Simulation summary

According to r²SCAN+rVV10, F1 Sb1 Sr1 (space group P21/m) has a spectral reflectance R(λ) at 450 nm of 46 %, a spectral reflectance R(λ) at 550 nm of 57 %, a spectral reflectance R(λ) at 633 nm of 60 % and a spectral reflectance R(λ) at 650 nm of 61 %.
According to r²SCAN+rVV10, zinc tin antimonide (space group P-4m2) has a spectral reflectance R(λ) at 450 nm of 46 %, a spectral reflectance R(λ) at 550 nm of 40 %, a spectral reflectance R(λ) at 633 nm of 39 % and a spectral reflectance R(λ) at 650 nm of 39 %.
At the r2SCAN meta-GGA level, Hf5 N5 O2 (space group Cm) shows a spectral reflectance R(λ) at 450 nm of 20 %, a spectral reflectance R(λ) at 550 nm of 21 %, a spectral reflectance R(λ) at 633 nm of 21 % and a spectral reflectance R(λ) at 650 nm of 21 %.
According to r2SCAN meta-GGA, Cu3Pd4O12 (space group Im-3) has a spectral reflectance R(λ) at 450 nm of 44 %, a spectral reflectance R(λ) at 550 nm of 37 %, a spectral reflectance R(λ) at 633 nm of 41 % and a spectral reflectance R(λ) at 650 nm of 42 %.
At the r2SCAN meta-GGA level, ordered W0.75Mo0.25 (space group Immm) shows a spectral reflectance R(λ) at 450 nm of 52 %, a spectral reflectance R(λ) at 550 nm of 57 %, a spectral reflectance R(λ) at 633 nm of 55 % and a spectral reflectance R(λ) at 650 nm of 55 %.
According to r2SCAN meta-GGA, Ag3 Al4 Ga1 (space group Pmn21) has a spectral reflectance R(λ) at 450 nm of 77 %, a spectral reflectance R(λ) at 550 nm of 78 %, a spectral reflectance R(λ) at 633 nm of 78 % and a spectral reflectance R(λ) at 650 nm of 77 %.
According to r2SCAN meta-GGA, Ag2 La3 Pd4 (space group C2/m) has a spectral reflectance R(λ) at 450 nm of 46 %, a spectral reflectance R(λ) at 550 nm of 45 %, a spectral reflectance R(λ) at 633 nm of 48 % and a spectral reflectance R(λ) at 650 nm of 49 %.
At the r2SCAN meta-GGA level, Sr4Mg3Al (space group P4/mmm) shows a spectral reflectance R(λ) at 450 nm of 58 %, a spectral reflectance R(λ) at 550 nm of 63 %, a spectral reflectance R(λ) at 633 nm of 55 % and a spectral reflectance R(λ) at 650 nm of 54 %.